First-principles data

When t-HfO$_2$:Ca (P42/nmc) with 3.12% Ca on the cation sublattice and 1.56% charge-compensating V_O on the O sublattice (polar-phase (111) in-plane lattice, ε$_∥$ = +3%, this phase in its lowest-energy epitaxial orientation, single quasirandom Hf$_{31}$CaO$_{63}$ supercell) is calculated with r2SCAN+rVV10 (remark: the tetragonal cell is distorted, and is tetragonal only on average), the mean Born effective charge of Ca is 2.53 e, the mean Born effective charge of Hf is 5.16 e and the mean Born effective charge of O is -2.58 e. We ran HSE06 on r2SCAN geometries on a Zn atom (bonded to 4 O; 3.28 Å from the defect) at an O vacancy holding two H (charge 0; as two H on metals; the missing O was bonded to 1 Ga and 2 Zn; nearest metals Zn at 1.5 Å, Zn at 2.7 Å, Zn at 2.8 Å, Zn at 3.5 Å and Ga at 3.5 Å) in InGaZnO$_4$ with an amorphous structure (remark: such values missed their lab check; a learned potential made the glass; the structure isn't a minimum in HSE06; includes a lasting rearrangement of the glass; the sign means little, as η is near 1) and found that its quadrupole coupling C_Q of ⁶⁷Zn is -25.2 MHz. When one adsorbed Ir atom on an Mo(110) substrate is calculated with transition-state theory on RPBE with r2SCAN+rVV10's prefactor (remark: the same calculation in r2SCAN+rVV10 missed its lab check on barriers), the rate per path of hopping in the easiest direction (25 °C) is 0.65 s⁻¹, the rate per path of hopping in the easiest direction (100 °C) is 190 s⁻¹, the rate per path of hopping in the easiest direction (250 °C) is 120000 s⁻¹ and the rate per path of hopping in the easiest direction (400 °C) is 4.5e+06 s⁻¹. When SiC (polytype 3C, space group F-43m, dopant B, Si-site dopant occupancy 3.12%, concentration 1.5×10²¹ cm⁻³) (neutral dopants arranged periodically, cell fixed to the undoped r2SCAN cell) is calculated with r2SCAN (remark: not checked against measurements), the mean linear lattice strain if the cell were freed is -0.315 %, the linear lattice strain per dopant density is -2.08 Å³ and the calculated change in the band gap from the dopants' lattice strain alone is -0.006 eV. When an Al atom (in CH3Al; bonded to C, and to 4 W of the surface) of reacted AlMe3 (split into CH3Al (on W) and 2 × CH3 (on W)) on pristine tungsten (110) substrate (adsorbed at a surface density of 0.88 × 10¹⁴ per cm²) is calculated with r2SCAN on r2SCAN+rVV10 geometries (remark: other products may be lower), the Bader charge of Al (ground state) is 1.50 e, the Bader charge of Al (with the core hole, counting its charge) is 0.25 e and the adsorbate's gain of Bader electrons with the core hole (which overstates the charge transfer) is 2.08. When the gas-phase dissociative electron attachment e⁻ + Hf(NH2)(NMe2)3 → Hf(NH2)(NMe2)2⁻ + NMe2 is calculated with ωB97M-V//ωB97X-D3(BJ) (remark: not checked against measurements), the thermochemical threshold energy at 0 K is 3.94 eV. We ran B2GP-PLYP-D3(BJ)//ωB97X-D3(BJ) on the gas-phase dissociative electron attachment e⁻ + SnCpMe3 → SnCpMe2 + CH3⁻ (remark: not checked against measurements) and found that its thermochemical threshold energy at 0 K is 2.91 eV. When an O vacancy with added H and OH near the interface of amorphous SiO2 on amorphous InGaZnO4 (model 2) (1.7 Å into the amorphous SiO2 from interface 1) is calculated with HISS (remark: one site in one model; includes a wider rearrangement of the stack; a lower structure may be missing; not checked against measurements), the passivation reaction energy (negative if exothermic) exchanging atoms with H2 molecules and O2 molecules (Fermi level at mid-gap of amorphous InGaZnO4) is -3.63 eV and the passivation reaction energy (negative if exothermic) from H2O (Fermi level at mid-gap of amorphous InGaZnO4) is -0.87 eV. We ran r2SCAN on an O atom (neighbours Ga at 1.86 Å (which has 3 O), Ga at 1.90 Å (4 O), Zn at 2.15 Å (5 O), Zn at 2.22 Å (4 O); 2.67 Å from the defect) at an O vacancy (charge +1; the missing O was bonded to 1 In, 1 Ga and 2 Zn; nearest metals Ga at 1.9 Å, Zn at 2.0 Å, Zn at 2.3 Å, In at 2.8 Å and Ga at 3.5 Å) in amorphous 1:3:6 indium-gallium-zinc oxide (remark: a learned potential made the glass; this form is never the stable one in HSE06) and found that its net s spin on the atom (in its PAW sphere) is 0.008 electrons and its net p spin on the atom (in its PAW sphere) is 0.071 electrons. We ran rev-vdW-DF2 on the band of the O-H stretch of hydrogen-bonded OH bonded to Si (the lower in wavenumber of 2 such; one mode per cell) at the reacting site before the step O-H* + Hf(NEtMe)4 → O-Hf(NEtMe)3* + HNEtMe on amorphous SiO2 with 4.1 OH per nm² (1.5 nm² cell) (remark: one small patch, and a learned potential made the glass) and found that its mean length of the stretching bonds is 0.992 Å. We ran r2SCAN+rVV10//rev-vdW-DF2 on tantalum dihydride [Fm$\bar{3}$m] (remark: not checked against measurements) and found that its harmonic free energy of formation at 200 °C (from solid Ta and H2 gas at 1 bar) is 0.116 eV/atom, its harmonic free energy of formation at 300 °C (from solid Ta and H2 gas at 1 bar) is 0.163 eV/atom and its harmonic free energy of formation at 400 °C (from solid Ta and H2 gas at 1 bar) is 0.210 eV/atom. We ran RPBE//r2SCAN+rVV10 on the reaction aniline → C6H6N* + H* (by C-H scission, with the H going to the surface's N) on bare TiN(100) surface (supercell area of 1.16 nm²) (remark: r2SCAN+rVV10 missed its lab check on barriers) and found that its activation barrier (from the adsorbed state) is 1.26 eV and its transition-state energy (relative to the separated reactants) is 1.44 eV.